Within GGA-PBEsol, trigonal Hg₂Pb₂S₃Se (P3m1) is found to have a cell volume per atom of 30.5 Å³/atom.
Within GGA-PBEsol, ScZrCu2 (Pm) is found to have a unit-cell edge length a of 3.251 angstrom, a lattice constant b of 4.264 angstrom, a cell length c of 4.912 angstrom, a D_calc of 6.493 g cm⁻³, an average nearest-neighbour interatomic distance of 2.632 angstrom and a cell angle beta (conventional cell) of 98.67 degrees.
hexagonal Ga₂Mg₄O₇ (P6₃/mmc) (at 8 GPa) was studied in GGA-PBEsol, where its unit-cell edge length a equals 3.181 angstrom, its cell length c equals 31.75 angstrom, its D_calc equals 4.160 g cm⁻³, its average nearest-neighbour interatomic distance equals 1.925 angstrom, its minimum first-shell distance around Ga equals 1.837 angstrom and its largest Ga–ligand distance in the first coordination shell equals 2.061 angstrom.
tetragonal Cu₂LaSi₂ (I4/mmm) (+3% uniaxial strain along [110]) was studied in GGA-PBEsol, where its calculated band gap equals 0.00 eV. Experiment gives unstrained Cu2LaSi2 (ThCr2Si2 type, I4/mmm) a band gap of 0 eV (a metal, no gap).
ScI3 (P-31m) was studied in PET-OMAD-S+D3(BJ) (machine-learned potential), where its polycrystalline shear modulus in the Voigt-Reuss-Hill approximation equals 12.50 GPa, its aggregate Young's modulus Y (VRH) equals 30.53 GPa, its C11 equals 42.10 GPa, its C12 equals 10.38 GPa, its C13 equals 6.65 GPa and its C33 equals 33.98 GPa.
SnSi3O8 (Cmmm) was studied in LDA, where its cell volume per atom equals 8.7 Å³/atom.
corundum vanadium sesquioxide (+3% shear strain between [0001] and [1-100]) was studied in GGA-PBEsol, where its largest atomic spin magnetic moment equals 1.016 μB, its elastic strain energy equals 4.375 meV per atom and its shearing stress (τ) equals 4.934 GPa. In experiments on unstrained V2O3 (R-3c), the ordered moment is 1.2 μB (for V).
Within SevenNet-l3i5 (machine-learned potential), tetragonal ordered Mg₀.₅Cd₀.₅Te (P-4m2) (-1.2% uniaxial strain along [001]) is found to have a cell volume per atom of 35.3 Å³/atom.